* AlH3(NEtMe2) adsorbed on hydroxylated α-Al2O3(0001), with 15.3 bridging OH per nm², coverage 0.73 × 10¹⁴ cm⁻², molecular state: HSE06-D3//r2SCAN+rVV10 (remark: not checked against measurements) adsorption energy, defined as E(adsorbate/surface) − E(surface) − E(free adsorbate) -1.26 eV
* the gas-phase dissociation Nb(SiH3)Cl4 → Nb(SiH3)Cl3 + Cl: B2GP-PLYP-D3(BJ)//ωB97X-D3(BJ) (remark: not checked against measurements) bond dissociation energy at 0 K 3.44 eV
* reaction Al(EtCp)Cl* → Al(EtCp)* + Cl* on Al/Co-terminated CoAl(110): harmonic transition-state theory on rev-vdW-DF2 (remark: this method missed its lab check on barriers; the barrier may be too low, as DFT didn't follow the whole path) log10 k_f(200 °C) in s⁻¹ 3.1, log10 k_f(300 °C) in s⁻¹ 4.7, log10 k_f(400 °C) in s⁻¹ 5.8, common logarithm of the rate constant of the back reaction in s⁻¹ per site, at 300 °C and unit coverages 6.4
* SiH2F2* on NiSi(010) (Ni/Si termination, cell with b < a < c): r2SCAN+rVV10//rev-vdW-DF2 (remark: the same calculation in rev-vdW-DF2 missed its lab check) energy of adsorption (negative = exothermic) -1.06 eV, formation energy (gas-phase references: HF, SiH4, H2) -3.66 eV
* amorphous Ta2O5 with 4.7 OH per nm², tricarbonyl(trimethylenemethane)ruthenium adsorbed on a full inhibitor layer of (dimethylamino)trimethylsilane (bound by SiMe3(NMe2) + H* → SiC3H9* + C2H7N; 3.9 per nm²), 1.27 nm² cell, gas at 10 Pa: transition-state theory on rev-vdW-DF2//r2SCAN+rVV10 (remark: not checked against measurements; one patch of a glass that a learned potential made; the slab has a lower form; with estimated vibrations) log10 of the equilibrium fractional coverage by the intact molecule at 250 °C, ignoring reactions -9.8
* the gas-phase reaction CuCp + H2O → Cu(OH) + CpH: transition-state theory on PBE0-D3(BJ) (remark: not checked against measurements; the saddle lies below the separated products; the barrier from the reactants' complex may be much higher) log10 of the rate per molecule in s⁻¹ at a co-reactant partial pressure of 100 Pa and 200 °C 0.5, log10 of the rate per molecule in s⁻¹ at a co-reactant partial pressure of 100 Pa and 300 °C 1.7, log10 of the rate per molecule in s⁻¹ at a co-reactant partial pressure of 100 Pa and 400 °C 2.6
* Cp(ads) → cyclo[CCHCHCHCH](ads) + H(ads) on the Rh(211) surface: RPBE//rev-vdW-DF2 (remark: not checked against measurements) energy change of the surface reaction, each species adsorbed on its own 0.53 eV
* NH3-mediated Sn–O bond scission in aqueous Sn(CH3)(OH)2-OSn(OH)2CH3 (a molecular model of a tin-oxo photoresist), 3 additional explicit H₂O, etchant at 1 mol L⁻¹, path starting with binding of the new group at the metal center: ωB97M-V/C-PCM//B3LYP-D4 (remark: this method missed its lab check; the metal has fewer neighbors than in many solids, so may react far more easily than its film; the metal may hold too few waters; ωB97M-V's barriers on metals are below measured ones; forms with a further bridge, which can be much lower, were left out) activation free energy at 25 °C (largest rise from the reactants or any earlier minimum) 30.6 kJ/mol, base-10 logarithm of the per-bond Eyring rate in s⁻¹ at 25 °C and an etchant concentration of 1 mol L⁻¹ 7.4
* ruthenium aluminide (space group Pm-3m), Au at the Ru position (AuRu): RPBE on r2SCAN geometries (remark: not checked against measurements) heat of solution of gold (references: bulk Au and bulk Ru) -0.12 eV
* a-InGaZnO4 cooled at a rate of 3 × 10¹² K/s, In atom (bonded to 6 O at 2.17 to 2.45 Å), non-defective cell, melt-quench realization 8: r2SCAN with semicore states (remark: such values missed their lab check, which had only other elements; a learned potential made the glass) ¹¹⁵In quadrupole coupling C_Q (eQV_zz/h) -159 MHz
* the reaction Rh(CH2CHCH2)(CO)2* → Rh(CH2CHCH)(CO)2* + H* on Al/Rh-terminated RhAl(110): RPBE//rev-vdW-DF2 (remark: this method puts whole depositions too far uphill) energy change of the surface reaction, each species adsorbed on its own 0.26 eV
* the Σ51 (117)[1-10] symmetric tilt grain boundary in rock-salt MgO: PBEsol (remark: from thin grains and few k-points, so it can be tenths of an eV off; the two grains' band edges are offset, which narrows the gap) energy of the highest occupied state relative to the bulk valence-band top 0.08 eV, lowest unoccupied level relative to the bulk conduction band minimum -1.19 eV
* H-adsorbed Al(100) (θ = 18.9 H/nm², initially adsorbate-free surface), lateral cell area of 1.27 nm²: r2SCAN+rVV10 (remark: this method missed its lab check on level shifts) work function Φ 4.22 eV, work-function difference, modified minus unmodified surface -0.20 eV
* amorphous In-Ga-Zn oxide (In:Ga:Zn = 1:1:4), Ga atom (neighbours O at 1.83, 1.86, 1.87 and 1.90 Å; nearest metal In at 3.08 Å; 2.41 Å from the defect) at interstitial H (charge +1; as a hydroxyl; nearest metals Ga at 2.4 Å, Zn at 2.6 Å, In at 2.6 Å, Ga at 3.1 Å and Ga at 3.5 Å): HSE06 ΔSCF on r2SCAN geometries (remark: not checked against measurements; a learned potential made the glass; without the cell's charged background, about 0.2 eV higher per unit of positive charge) E_B(Ga 2p) − ⟨E_B(Ga 2p, defect-free film)⟩ 0.61 eV
* Al2Y (space group Fd-3m), averaged over orientations, single crystal with fully diffuse surfaces: RPBE + a Boltzmann size-effect model (remark: not checked against measurements; its bulk resistivity comes from a calculation that missed its lab check) resistivity at 295 K for a film thickness of 5 nm 49.7 μΩ cm, resistivity at 295 K for a film thickness of 10 nm 40.5 μΩ cm, resistivity at 295 K for a film thickness of 20 nm 35.7 μΩ cm, resistivity at 295 K for a film thickness of 50 nm 33.0 μΩ cm
* In (space group I4/mmm), body-centred tetragonal structure, in tension along [001], other stresses relaxed: r2SCAN (remark: in r2SCAN the structure is unstable, or nearly so, even before it's strained) true axial stress σ_t under 30% tensile strain 4.30 GPa, true axial stress σ_t under 32.5% tensile strain 4.44 GPa, true axial stress σ_t under 35% tensile strain 4.52 GPa, true axial stress σ_t under 37.5% tensile strain 4.56 GPa, true axial stress σ_t under 40% tensile strain 4.57 GPa, true axial stress σ_t under 42.5% tensile strain 4.56 GPa
* aqueous cleavage of the Si-O bond of SiF3-OSO2OH (a cluster model of SiO2 in sulfuric acid) by water (helped by H3PO4), 3 added explicit waters, c(etchant) = 1 mol/L, along the associative path: ωB97M-V/SMD//B3LYP-D4 (remark: this method missed its lab check; a lower path may exist) in vacuo electronic energy contribution to the free energy of activation at 25 °C 43.7 kJ/mol, continuum solvation contribution to ΔG‡ at 25 °C -4.1 kJ/mol, zero-point energy contribution to the Gibbs free energy of activation at 25 °C -5.7 kJ/mol, thermal enthalpy contribution to the Gibbs free energy of activation at 25 °C 2.7 kJ/mol, -TΔS term in the Gibbs free energy barrier at 25 °C -6.7 kJ/mol
* molybdenum disilicide (space group I4/mmm), Ge diffusion via vacancies, substituting for Si, as a complex with a vacant Si site: r2SCAN (remark: this method missed its lab check; may not be converged with the cell's size) Q at fixed vacancy concentration 0.50 eV
* gas-phase reaction InBr3(AsH3) → InBr3 + AsH3: a collision-limit estimate on PBE0-D3(BJ) (remark: not checked against measurements) upper-limit estimate of log10(k_∞ / s⁻¹) at T = 200 °C 11.0, upper-limit estimate of log10(k_∞ / s⁻¹) at T = 300 °C 12.1, upper-limit estimate of log10(k_∞ / s⁻¹) at T = 400 °C 12.8
* the gas-phase dissociative electron attachment e⁻ + YCl2Br → YClBr⁻ + Cl: ωB97M-V//ωB97X-D3(BJ) (remark: not checked against measurements) thermochemical reaction threshold ΔE(0 K) 3.71 eV
* bare cubic TaN(100), distorted, C atom (bonded to 3 H and Si, and to Ta of the surface; one of 2 alike) of intact adsorbed SiMe3(NHSiMe3), coverage 0.65 per nm²: r2SCAN on r2SCAN+rVV10 geometries (remark: the thin slab distorts; the surface is metastable, as it has a lower form; at best metastable, as a reacted form is lower; the hole is probably overscreened in this small cell) C Bader charge (core-hole state, incl. hole charge) -1.50 e, increase in the adsorbate's Bader electron population with the core hole (an overestimate of the charge transfer) 0.40
* bare (110) face of tungsten, dicarbonyl(methylcyclopentadienyl)(nitrosyl)molybdenum adsorbed on a full inhibitor layer of (dimethylamino)trimethylsilane (bound by SiMe3(NMe2) → SiC5H14N* + ½ H2; 2.0 per nm²), less one molecule per cell,, lateral cell area: 1.48 nm²: r2SCAN+rVV10 (remark: not checked against measurements) adsorption energy of the intact molecule, negative when bound -6.23 eV
* formation of a rearranged SiCl3CH2SiCl2⁺ ion via e⁻ + CH2(SiCl3)2 → SiCl3CH2SiCl2⁺ + Cl + 2e⁻ in the gas phase, parent molecule: bis(trichlorosilyl)methane: B2GP-PLYP-D3(BJ)//ωB97X-D3(BJ) (remark: not checked against measurements) thermochemical reaction threshold ΔE(0 K) 11.39 eV
* aluminum nitride, P at the Al position (PAl), charge -1, spin 1/2, about Cs symmetry, nucleus: N with 4 Al at 1.88 to 1.91 Å, 3.29 Å from the atom with the most spin, mean of 2 alike: HSE06 (remark: this charge is never the stable one) isotropic hyperfine parameter A_iso of ¹⁴N 4.05 MHz, axial part b of the ¹⁴N hyperfine interaction (A∥ = a_iso + 2b) 0.67 MHz, C_Q(¹⁴N) -0.15 MHz, EFG asymmetry (V_xx − V_yy)/V_zz 0.39, ∫(ρ↑ − ρ↓) dV over the atom's Voronoi cell 0.017 electrons, s contribution to the site's PAW-sphere spin magnetisation 0.001 electrons
* wurtzite GaN (space group P63mc), B on Ga's site: r2SCAN shortest B–N separation, defect charge 0 1.65 Å, off-center displacement of B (charge state 0) 0.01 Å
* the aqueous oxidation of the Si-Si bond of SiH3-SiH3 (a cluster model of silicon) by H2O2 with NH3, 3 further explicit waters, etchant at 1 mol/L, its parts already together, an alternative to the lowest path found, multistep oxidation: r2SCAN-D4/SMD//B3LYP-D4 (remark: this method missed its lab check) activation free energy at 25 °C (largest rise from the reactants or any earlier minimum) 56.5 kJ/mol
* amorphous In-Ga-Zn oxide (In:Ga:Zn = 2:3:1), In atom (bonded to 6 O; 2.73 Å from the defect) at interstitial H (charge +1; as a hydroxyl; nearest metals Ga at 2.4 Å, Ga at 2.7 Å, In at 2.7 Å, Zn at 2.8 Å and Ga at 2.9 Å): r2SCAN (remark: not checked against measurements; a learned potential made the glass; without the cell's charged background, about 0.2 eV higher per unit of positive charge; with the core hole its sign may differ) In 1s binding energy shift without final-state effects, relative to the In average in the defect-free film 0.29 eV, In 1s binding energy shift without final-state effects, relative to the same atom in the absence of the defect 0.25 eV
* intermediate of the gas-phase reaction Hf(CH3O)3Cp + cyclo[OSiH2OSiH2] → Hf(OSiH2OSiH2OCH3)(CH3O)2Cp, singlet, with both the old and the new bonds; second reactant: a molecular model of a siloxane ring of two Si; surface modeled: silica: ωB97X-D3(BJ) entropy with respect to the infinitely separated reactants (298 K, 1 bar) -194.3 J/(mol K), Hirshfeld partial charge summed over the first reactant's atoms 0.16 e
* wurtzite-type Al0.75Sc0.25N with gallium substituted on 16.7% of the cation sites, (0001) layer under equibiaxial strain of -1%, one Al28Sc12Ga8N48 special quasi-random cell, domain-wall-free polarity inversion through the h-BN-like layered structure: r2SCAN+rVV10 V/N_cation at the transition state 20.43 Å3, saddle-point c/a ratio 1.446, theoretical band gap (at the transition state) 2.27 eV
* Al interstitial in a-AlN, defect charge +1, energetically preferred site of each cell, arithmetic mean over cells: r2SCAN (remark: a learned potential made the glass; an electronic state is unsure) QTAIM charge of Al 1.92 e, net spin magnetization 0 Bohr magnetons
* dissociative ionization of gaseous InFI2 into InI2 + F⁺ + 2 e⁻ by electron impact: r2SCAN-D4//ωB97X-D3(BJ) (remark: not checked against measurements) thermochemical reaction threshold ΔE(0 K) 21.92 eV
* neutral Mg atom interacting with a neutral Zn atom in vacuum, Φ = V/V_C, with V_C the bare-nucleus Coulomb repulsion, lowest electronic state found: scalar-relativistic r2SCAN (remark: not checked against measurements) screening function Φ(R = 0.2 Å) 0.266, screening function Φ(R = 0.25 Å) 0.212, screening function Φ(R = 0.3 Å) 0.166, screening function Φ(R = 0.35 Å) 0.131, screening function Φ(R = 0.4 Å) 0.105, screening function Φ(R = 0.45 Å) 0.0845